MnFe3P4 (space group Pmm2) | DFT (LDA) | calculated bandgap energy 0.00 eV
CuZrN2 (space group P3m1) | PET-MAD-S 1.6 (machine-learned potential) | V/N 11.8 Å³/atom